Calculated properties

Ti5Al2C2N (R-3m) by r²SCAN → density of states within about 0.4 eV of the Fermi level 0.375 states/eV per atom
ordered NbAs0.375P0.625 (Pmm2), Sb atom occupying a P lattice site (Sb_P) (site 3 of 5), 10% Sb by r²SCAN → density of states within about 0.4 eV of the Fermi level 0.260 states/eV per atom
CdBi2 intermetallic (I4122) by PBEsol (remark: doubtful) → density of states within about 0.4 eV of the Fermi level 0.259 states/eV per atom
Ir1 La4 S1 Se2 (P2/m) by r²SCAN → density of states within about 0.4 eV of the Fermi level 0.658 states/eV per atom